DFT results

Compound & Space group & Functional & Remark & Formation enthalpy [eV/atom] & expt. \\
\hline
Ag5InSb & P4/mmm & r2SCAN+rVV10 & - & 0.06 & - \\
Mg6PtGa2 & P-62m & PET-OMat-S (machine-learned potential) & - & -0.34 & - \\
Ba5S2Se4Sr & C2/m & DFT-r2SCAN & - & -2.40 & - \\
TaIrAl & I4mm & DFT-r2SCAN & - & -0.68 & - \\
HfTi2Cu2NiAl3 & Amm2 & DFT-r2SCAN & - & -0.46 & - \\
AlCrNiTi & F-43m & DFT-PBEsol & - & -0.21 & - \\
BeAuVO4 & I-4 & r2SCAN+D3(BJ) & - & -1.92 & - \\
Se5Ta2 & C2/m & MACE-MPA-0 (machine-learned potential) & doubtful: it relaxed to a cell whose proportions differ from the given one's by over 8% & -0.44 & - \\
Cu4Si2Ti3 & P-62m & r2SCAN+SOC & - & -0.45 & - \\
Br2ClSc & C2/m & PET-MAD-S 1.6+D3(BJ) (machine-learned potential) & - & -2.29 & - \\
AlCuW & Fmmm & SevenNet-0 (machine-learned potential) & doubtful: it relaxed to a cell whose proportions differ from the given one's by over 8% & -0.04 & - \\
Hf2Se5Te & Pm & r2SCAN+D3(BJ) & - & -1.11 & - \\
AgAs2CdLa & P3m1 & RPA@r2SCAN & - & -0.74 & - \\
InRhRuTi & F-43m & DFT-HSE06 & doubtful: it includes the strain energy of another functional's geometry & -0.82 & - \\
BCaIr2P & I4mm & DFT-r2SCAN & - & -0.79 & - \\
BaBiO6Sb & P312 & MACE-MPA-0 (machine-learned potential) & - & -1.80 & - \\
CGe3 & R-3m & BEEF-vdW & - & 0.56 & - \\
HfIr2Ta & Pm & SevenNet-l3i5 (machine-learned potential) & - & -0.74 & - \\
Mo3N4Ru3 & P4mm & PET-OMat-S (machine-learned potential) & - & 0.17 & - \\
CTi & P-6m2 & DFT (LDA) & - & -0.27 & CTi (NaCl type, Fm-3m): formation enthalpy = -184.1 kJ/mol, or -0.95401 eV/atom (298 K) \\
Ag2CuSn & I4/mmm & PET-MAD-S 1.6 (machine-learned potential) & - & 0.10 & - \\
CaLiAl & P-62m & rev-vdW-DF2 & doubtful: it includes the strain energy of another functional's geometry & -0.10 & - \\
Ga2S3SeTl2 & R3m & DFT-r2SCAN & doubtful: it includes the strain energy of another functional's geometry & -0.45 & - \\
RuIr3O8 & R-3 & DFT-PBEsol & - & -0.88 & - \\
Ba2GaNbO6 & Fm-3m & DFT-HSE06 & doubtful: it includes the strain energy of another functional's geometry & -2.75 & - \\
Mg3STe2 & Imm2 & DFT (LDA) & doubtful: it includes the strain energy of another functional's geometry & -1.03 & - \\
Al3Ge3Ni4Pt2 & I4/mmm & DFT-HSE06 & - & -0.49 & - \\
O8Pb2SiSn & Immm & DFT-r2SCAN & - & -1.54 & - \\
AlAsIn2P2 & Cm & DFT-HSE06 & doubtful: it includes the strain energy of another functional's geometry & -0.45 & - \\
AlCuMo & Imma & DFT (LDA) & doubtful: it includes the strain energy of another functional's geometry & -0.18 & - \\
AuGaTe2 & P1 & DFT (LDA) & - & -0.10 & - \\
Pt3Ta5 & Cmmm & PET-MAD-S 1.6 (machine-learned potential) & - & -0.47 & - \\